Calculated properties

DFT-r2SCAN predicts that In₃Al₂As₃Sb₂ (space group Imm2, No. 44) has an onset of strong absorption (10 per μm) of 1.960 eV, a reflectance at 589 nm of 36.99 %, a refractive index at 589 nm of 4.001, an extinction coefficient at 589 nm of 0.625, a refractive index at 193 nm of 1.096 and an extinction coefficient at 193 nm of 2.321. HSE06+D3 predicts that AsCl5 (space group C2/m) (at 1 GPa) has a longest distance from As to its first shell of neighbours of 2.255 Å and a change in volume of -8.695 %. DFT-HSE06 predicts that Pb₃Zn₄Te₇ (space group Cm, No. 8) has a calculated smallest direct gap of 1.584 eV. DFT-PBEsol gives TiTaV₂O₆ (space group R3, No. 146) a density of states within about 0.2 eV of the Fermi level of 0.457 states/eV per atom, a spin polarisation near the Fermi level of 57.46 % and a largest spin moment on one atom of 1.580 μB.